Computed values

| Formula | Symmetry | Case | Functional | Remark | Result | expt. |
|---|---|---|---|---|---|---|
| (110) monoclinic In3Se4 surface | C2/m | t_film = 11.4 Å | DFT (r2SCAN) | - | surface energy 0.2 J m-2 | - |
| LiMgPdSn-type SnCoFeTi | - | - | OFR2 | doubtful: it includes the strain energy of another functional's geometry | heat of formation -0.3 eV per atom | - |
| Au5Ga2Pb2 | C2/m | - | r2SCAN+SOC | - | mean density of states in a window of roughly ±0.4 eV centred on E_F 0.338 states/eV per atom | - |
| hexagonal Ga2Ag3Sr | P6/mmm | neutral Sr self-interstitial, 36-atom supercell, referenced to the pure elements | TM | doubtful: it includes the strain energy of another functional's geometry | formation energy 1.7 eV | - |
| rhombohedral NbTa2CrC4 | R3m | - | PBEsol+DMFT | - | maximum long-time d-shell magnetic moment in the paramagnetic phase 1.477 Bohr magnetons; largest instantaneous d-electron local moment 2.327 Bohr magnetons | - |
| Cd3Y3PtCu2 | P-62m | - | PET-OMat-S (machine-learned potential) | - | heat of formation -0.5 eV per atom | - |
| Ti8Ta2C5 | P-1 | - | r2SCAN+SOC | - | mean density of states in a window of roughly ±0.4 eV centred on E_F 0.629 states/eV per atom | - |
| SrZrO3 | C2/c | - | SevenNet-l3i5 (machine-learned potential) | - | heat of formation -3.2 eV per atom | SrZrO3 (Pnma): formation enthalpy = -1767.3 kJ/mol, or -3.6634 eV/atom (298 K) |